First-principles data

When a C atom (in C6H16HfN2; bonded to 3 H and N; one of 2 alike) of the adsorbed product of the step O-H* + O-Hf(NEtMe)3* → (O)2Hf(NEtMe)2* + HNEtMe (earlier: Hf(NEtMe)4 binds at O-H and loses NEtMe as HNEtMe) on amorphous SiO2 with 4.1 OH per nm² (coverage 0.69 per nm²) is calculated with PBEsol ΔSCF on r²SCAN+rVV10 geometries (remark: its lab check passed, but had no case like this; one small patch, and a learned potential made the glass; the surface is metastable, as it has a lower form; the product may have lower forms), the core-level C 1s binding energy (from the vacuum level of the adsorbate-free surface, calibrated to one measured line) is 290.89 eV.